Computed values

Task: estimate the HSE06 result for phosphorus on the germanium site next to yttrium on the germanium site ($\mathrm{P_{Ge}}$–$\mathrm{Y_{Ge}}$) in alpha-quartz GeO$_{2}$ (charge +1, spin 1/2, about C1 symmetry, nucleus: Ge with 4 O at 1.74 Å, 3.68 Å from the atom with the most spin) (remark: a lower, rearranged state exists; the isotropic part lacks core polarization).
Answer: ⁷³Ge A-tensor principal component with the smallest absolute value 0.52 MHz, ⁷³Ge A-tensor principal component (second largest in magnitude) 0.67 MHz and principal component of A(⁷³Ge) with the largest absolute value 0.69 MHz

Task: estimate the HSE06 result for C on O's site next to Ge on Al's site in alpha-Al2O3 (space group R-3c) (charge 0, spin 1/2, about C1 symmetry, nucleus: Ge with 1 C at 1.83 Å and 5 O at 1.88 to 2.09 Å, part of the defect, 1.83 Å from the atom with the most spin) (remark: the isotropic part lacks core polarization).
Answer: ⁷³Ge A-tensor principal component with the smallest absolute value 25.0 MHz, ⁷³Ge A-tensor principal component (second largest in magnitude) 28.1 MHz and principal component of A(⁷³Ge) with the largest absolute value 28.5 MHz

Task: estimate the HSE06 result for W on Ge's site in diamond-cubic Ge (space group Fd-3m) (at the measured lattice, charge -1, spin 1/2, about D2d symmetry, nucleus: Ge with 4 Ge at 2.45 Å, 4.01 Å from the atom with the most spin, mean of 4 alike) (remark: the isotropic part lacks core polarization).
Answer: ⁷³Ge A-tensor principal component with the smallest absolute value -16.9 MHz, ⁷³Ge A-tensor principal component (second largest in magnitude) -17.0 MHz and principal component of A(⁷³Ge) with the largest absolute value -19.6 MHz

Task: estimate the HSE06 result for Ge on Ga's site next to N on O's site in β-Ga2O3 (space group C2/m) (charge +1, spin 1/2, on the Ga site with 4 O at a mean 1.84 Å and the O site with 3 Ga at a mean 1.87 Å, about C1 symmetry, nucleus: Ge with 3 O at 1.76 to 1.77 Å and 1 N at 1.83 Å, part of the defect, 1.83 Å from the atom with the most spin) (remark: the isotropic part lacks core polarization).
Answer: ⁷³Ge A-tensor principal component with the smallest absolute value 19.7 MHz, ⁷³Ge A-tensor principal component (second largest in magnitude) 20.4 MHz and principal component of A(⁷³Ge) with the largest absolute value 21.6 MHz

Task: estimate the HSE06 result for a germanium substitutional next to a native carbon interstitial ($\mathrm{Ge_{C}}$–$\mathrm{C_{i}}$) in cubic diamond (C) (charge +1, spin 1/2, about C1 symmetry, nucleus: Ge with 4 C at 1.78 to 1.82 Å, part of the defect, 2.38 Å from the atom with the most spin) (remark: the isotropic part lacks core polarization).
Answer: ⁷³Ge A-tensor principal component with the smallest absolute value 3.44 MHz, ⁷³Ge A-tensor principal component (second largest in magnitude) 4.25 MHz and principal component of A(⁷³Ge) with the largest absolute value 4.97 MHz

Task: estimate the HSE06 result for aluminum on the lanthanum site next to germanium on the lanthanum site ($\mathrm{Al_{La}}$–$\mathrm{Ge_{La}}$) in hexagonal La$_{2}$O$_{3}$ (space group P$\bar{3}$m1, No. 164) (charge 0, spin 1/2, about C1 symmetry, nucleus: Ge with 3 O at 1.80 to 1.83 Å, part of the defect and with the most spin) (remark: this charge is never the stable one; the isotropic part lacks core polarization).
Answer: ⁷³Ge A-tensor principal component with the smallest absolute value -536 MHz, ⁷³Ge A-tensor principal component (second largest in magnitude) -537 MHz and principal component of A(⁷³Ge) with the largest absolute value -595 MHz